Simulation summary

Q: What does DFT (PBE) give for a vanadium dopant on a Si site (site 1 of 2) in monoclinic GeSi2N4 (space group Cc) (1 out of 8) (remark: doubtful)?
A: The maximum atom-resolved spin moment is 0.697 Bohr magnetons.